Computed values

At the revPBE+D3(BJ) level, a (110)-oriented surface of AgSe (F-43m) (14.8 Å thick film) (remark: doubtful: it includes the strain energy of another functional's geometry) shows a surface energy σ of 0.6 J/m2.

According to revPBE, Ta2WMoC4 (Amm2) has a mean density of states in a window of roughly ±0.4 eV centred on E_F of 0.529 states/eV per atom.

At the DFT-PBEsol level, a (001)-oriented surface of monoclinic nickel diphosphide (7.3 Å thick film) shows an E_vac − E_F of 5.1 eV.

According to DFT-HSE06, the (11-20) surface of CdSiNSb (P3m1) (9.8 Å film) has an electron affinity of 3.7 eV.

According to DFT-PBE, the (110) surface of Fe2RuPb (Fm-3m) (4.3 Å film) (remark: doubtful: it includes the strain energy of another functional's geometry) has a surface energy σ of 0.5 J/m2.

At the DFT-PBEsol level, beta-tungsten monocarbide shows a mean density of states in a window of roughly ±0.4 eV centred on E_F of 0.509 states/eV per atom and a highest zone-center phonon frequency of the computed cell of 533.4 cm-1.

At the DFT-PBEsol level, HfZr2TiO8 (I-42m) (remark: doubtful: the cell and its end members may not have kept one structure) shows a ΔE_mix vs. I-42m HfZr3O8 and I-42m HfTi3O8 of -21.70 meV atom⁻¹.

According to DFT-r2SCAN, HfSnSe2Te2 (P2/m) has a mean density of states in a window of roughly ±0.2 eV centred on E_F of 0.353 states/eV per atom.

At the PET-OMat-S (machine-learned potential) level, Se substituting for As (next to 6 Na and 3 Sr) in NaSrAs (P-62m) (1 in 9) shows a substitutional energy of -1.0 eV.

At the DFT-PBE level, the (001) surface of orthorhombic SrSnO3 (Pnma) (8.7 Å film) shows an avg. NN distance r_NN of 2.131 Å, a film thickness measured between the outermost atomic centers of 7.800 Å and a smallest interatomic separation of 1.960 Å.

At the MEAM (force field) level, Mn3Co (Pm-3m) shows a V/N of 12 A^3/atom.

According to HSEsol, a film, in (110) orientation, of ordered Sc0.5Al0.5N (≈8-Å-thick layer, film plane {100} in the underlying cubic frame, outermost Sc exchanged for Ga) has a calculated E_gap of 2.3 eV.

At the DFT-r2SCAN level, H substituting for C in Si4GeC3 (P-43m) (16.7% H) shows a mean density of states in a window of roughly ±0.4 eV centred on E_F of 0.116 states/eV per atom.

At the DFT-PBE level, neutral Cr on the Mn site in manganese thiochromite (Fd-3m) (simulation box of 28 atoms) shows a net spin magnetization integrated over the cell of 5 Bohr magnetons and a maximum local spin moment of 4.174 Bohr magnetons.

At the HSE06@PBE level, a (100)-oriented surface of ordered Cd0.5Zn0.5O (Pmn2_1) (5.1 Å thick film) shows an ionization energy of 7.1 eV.

According to PBE+D3(BJ), the (110) surface of tetragonal SiS2 (I-42d) (8.0 Å film) has an electron affinity of 4.4 eV.